Simulation summary

| compound | symmetry | system | functional | ΔE vs. the undeformed cell [meV atom⁻¹] | uniaxial stress (+ tensile, − compressive) [GPa] |
|---|---|---|---|---|---|
| W3GeSi5 | Cm, #8 | uniaxial strain ε = +3% along [010] | DFT-LDA | 16.49 | 12.72 |